Computed values

According to PBEsol, a (001) film of AgNiO2 (about 7 Å thick (on the ordered crystal's own axes), with Cu for the outermost Ag) has a calculated band gap of 0.00 eV.
At the rVV10 level, ordered Mg1.5Zn0.5SnO3 (space group #6) shows a unit cell dimension a of 3.769 Å, a cell length b of 4.204 Å and a c-axis length of 10.08 Å.
At the WC level, an Au atom occupying a Mo lattice site (6-fold site) in beta′-MoO3 (space group #14) (sublattice concentration 1/8) (remark: doubtful: it includes the strain energy of another functional's geometry) shows a substitution energy of 11.75 eV.
At the optPBE-vdW level, a neutral Ge interstitial in CGe5Si2 (space group #35) (32-atom supercell, elemental reference states) (remark: doubtful: it includes the strain energy of another functional's geometry) shows a defect formation energy of 2.33 eV.
At the LDA level, a nanosheet of Cl6Na2Zr (space group #148) (layer number N = 1) (remark: doubtful) shows an average electron effective mass of 2.12 m_e.
At the SevenNet-l3i5 (machine-learned potential) level, a neutral vacant Nb site (site 2 of 4) in Nb4W3 (space group #1) (35-atom supercell, W-rich conditions) shows a defect formation energy of 2.56 eV.
According to r2SCAN+SOC, Ge2PS3Sc6 (space group #12) has a density of states N(E) averaged over approximately E_F ± 0.4 eV of 0.231 states/eV per atom.
According to r²SCAN, a P atom occupying a Ge lattice site (site 2 of 5) in CGe7 (space group #25) (7.14% P substitution) has a unit cell dimension a of 3.851 Å, a cell length b of 7.688 Å, a c-axis length of 5.290 Å, an average distance from the dopant atom to the nearest neighboring atom of 1.850 Å and a relative change in mean atomic volume of -0.842 %.
According to HSE06, a Sn atom occupying a Sb lattice site in O5SbV (space group #15) (sublattice concentration 1/4) has a calculated largest energy gap near the Fermi level of 2.713 eV, a calculated HOMO-LUMO energy gap ΔE_HL of 0.274 eV, a total spin moment per cell of 1 μ_B and a maximum local spin moment of 0.388 μ_B.
According to PBEsol, the Cl6In2Zr(001) surface (space group #12) (11.5 Å slab) has an average nearest-neighbor distance of 2.591 Å, a slab thickness d between the centres of the outermost atoms of 8.681 Å and a shortest interatomic distance d_min of 2.447 Å.
At the r²SCAN level, the Si2Th(11-20) surface (space group #191) (12.3 Å slab) shows a density of states N(E) averaged over approximately E_F ± 0.2 eV of 0.556 states/eV per atom.
At the r²SCAN level, GeO8P2Pb (space group #15) shows a unit cell dimension a of 16.52 Å, a cell length b of 5.066 Å and a c-axis length of 7.979 Å.
At the SevenNet-0 (machine-learned potential) level, HfO6Pt2 (space group #162) shows a cell volume per atom of 11.7 A^3/atom.
At the r²SCAN level, the (100) surface of PuSbTe (space group P4/nmm) (4.3 Å film) shows an electron affinity (EA) of 5.06 eV.
At the r²SCAN level, Nb10PtAu (space group P-1) shows a ΔH_f of -0.17 eV/atom.
According to r²SCAN, AsAu2O8P (space group #5) has a cell volume per atom of 14.7 A^3/atom.